First-principles data

Within SCAN+rVV10, the SnNb₂Hf(010) surface in No. 11 (film thickness 3.6 Å) is found to have a DOS near EF (about ±0.2 eV) of 0.986 states/eV per atom.
the GaCuHf₂(110) surface in No. 225 (film thickness 4.6 Å) was studied in DFT (PBEsol), where its DOS near EF (about ±0.2 eV) equals 1.358 states/eV per atom.
The (010) surface of α-Li2IrO3 in C2/m (4.2 Å film) was studied in DFT (PBEsol), where its DOS near EF (about ±0.2 eV) equals 0.963 states/eV per atom.
The (110) surface of RuCo4Ni in Amm2 (6.4 Å film) was studied in r2SCAN meta-GGA, where its DOS near EF (about ±0.2 eV) equals 0.865 states/eV per atom, its DOS spin polarization near EF equals -56.03 % and its largest local spin magnetic moment μ_spin equals 2.195 μB.
Within DFT (PBEsol), the (100) surface of Y2Pd2Au in P4/mbm (11.1 Å film) (remark: doubtful) is found to have a DOS near EF (about ±0.2 eV) of 0.598 states/eV per atom.
the FeSc₃C₄(010) surface in No. 71 (film thickness 6.5 Å) was studied in DFT (PBEsol), where its DOS near EF (about ±0.2 eV) equals 0.626 states/eV per atom, its DOS spin polarization near EF equals -21.96 % and its largest local spin magnetic moment μ_spin equals 1.137 μB.
Within HSE06 hybrid DFT, the MnCuSrGe₂(100) surface in No. 119 (film thickness 8.4 Å) is found to have a DOS near EF (about ±0.2 eV) of 0.235 states/eV per atom, a DOS spin polarization near EF of 83.98 % and a largest local spin magnetic moment μ_spin of 4.140 μB.
Within DFT (PBEsol), the Cu₅Co₂(112̄0) surface in No. 166 (film thickness 6.2 Å) is found to have a DOS near EF (about ±0.2 eV) of 0.600 states/eV per atom, a DOS spin polarization near EF of -46.01 % and a largest local spin magnetic moment μ_spin of 1.841 μB.
the ordered Sb₂Se₁.₅Te₁.₅(100) surface in No. 71 (film thickness 8.5 Å) was studied in BLYP (remark: doubtful), where its DOS near EF (about ±0.2 eV) equals 0.388 states/eV per atom.
the Ru₆ZrSc₅(001) surface in No. 71 (film thickness 20.2 Å) was studied in HISS, where its DOS near EF (about ±0.2 eV) equals 0.457 states/eV per atom.
the CoZrSi₃(100) surface in No. 65 (film thickness 5.7 Å) was studied in DFT-LDA, where its DOS near EF (about ±0.2 eV) equals 0.796 states/eV per atom.
Within HISS, the Cu₂PdY₃(110) surface in No. 123 (film thickness 4.9 Å) is found to have a DOS near EF (about ±0.2 eV) of 0.714 states/eV per atom.
The (100) surface of YCo2Si2 in I4/mmm (7.7 Å film) was studied in DFT (PBEsol), where its DOS near EF (about ±0.2 eV) equals 0.788 states/eV per atom.
the Al₃Pd₂Co(110) surface in No. 123 (film thickness 6.2 Å) was studied in HSE06 hybrid DFT, where its DOS near EF (about ±0.2 eV) equals 0.304 states/eV per atom, its DOS spin polarization near EF equals -8.54 % and its largest local spin magnetic moment μ_spin equals 1.637 μB.
Within DFT (PBEsol), the Hf₄CN₃(112̄0) surface in No. 164 (film thickness 7.9 Å) is found to have a DOS near EF (about ±0.2 eV) of 0.557 states/eV per atom.
the In₄Ba₃Ge₂(010) surface in No. 12 (film thickness 7.1 Å) was studied in DFT (PBEsol), where its DOS near EF (about ±0.2 eV) equals 0.521 states/eV per atom.